Simulation summary

Cl8Pb2PuRb (P-1); r2SCAN+U; sizes of spin moments (with spin-orbit coupling, Pu): 4.55 μB; net spin moment (with spin-orbit coupling): 4.85 μB per formula unit
NiPt3Zn (C2/m); DFT (r2SCAN); sizes of spin moments (with spin-orbit coupling, Ni): 0.80 μB; net spin moment (with spin-orbit coupling): 1.08 μB per formula unit
CuF4Tl2 (I4/mmm); DFT (r2SCAN); sizes of spin moments (with spin-orbit coupling, Cu): 0.74 μB
Am3Si6N11 (P4bm); DFT (r2SCAN); sizes of spin moments (with spin-orbit coupling, Am): 5.38 μB; net spin moment (with spin-orbit coupling): 17.53 μB per formula unit
CrFe2Pt (I-4m2); DFT (r2SCAN); sizes of spin moments (with spin-orbit coupling, Cr): 2.96 μB; sizes of spin moments (with spin-orbit coupling, Fe): 2.96 μB; sizes of spin moments (with spin-orbit coupling, Pt): 0.20 μB; net spin moment (with spin-orbit coupling): 2.74 μB per formula unit
Co3Pt (C2/m); DFT (r2SCAN); sizes of spin moments (with spin-orbit coupling, Co): 2.04 μB; sizes of spin moments (with spin-orbit coupling, Pt): 0.36 μB; net spin moment (with spin-orbit coupling): 6.09 μB per formula unit
AmCm3Zr4O14 (R-3m); DFT (r2SCAN); sizes of spin moments (with spin-orbit coupling, Am): 5.21 μB; sizes of spin moments (with spin-orbit coupling, Cm): 6.20 μB; net spin moment (with spin-orbit coupling): 0.99 μB per formula unit
BiO8OsSc2 (Cmmm); DFT (r2SCAN); sizes of spin moments (with spin-orbit coupling, Os): 0.42 μB
Cs3K2O6Os (C2/m); DFT (r2SCAN); sizes of spin moments (with spin-orbit coupling, Os): 0.40 μB; net spin moment (with spin-orbit coupling): 0.93 μB per formula unit
YbGeTe3 (P-31m); r2SCAN+rVV10; sizes of spin moments (with spin-orbit coupling, Yb): 0.43 μB
Cs2PaS6U2 (C2/m); r2SCAN+rVV10; sizes of spin moments (with spin-orbit coupling, Pa): 0.92 μB; sizes of spin moments (with spin-orbit coupling, U): 2.34 μB; net spin moment (with spin-orbit coupling): 6.71 μB per formula unit
anti-ThCr2Si2-type Ce2BiO2 (I4/mmm); DFT (r2SCAN); sizes of spin moments (with spin-orbit coupling, Ce): 0.76 μB; net spin moment (with spin-orbit coupling): 1.56 μB per formula unit